ωB97X-D3(BJ) run on the gas-phase protolysis MgCp2 + HI → MgCpI + CpH finished: reacting Mg-C bond length in reactant 1 = 2.32 angstrom, Mg–C Mayer bond order in the first reactant (reacting bond) = 1.33, Hirshfeld atomic charge on magnesium in reactant 1 = 0.49 e, r(H-I) for the reacting bond of reactant 2 = 1.61 angstrom, Mayer bond order of the reacting H-I bond in the second reactant = 0.99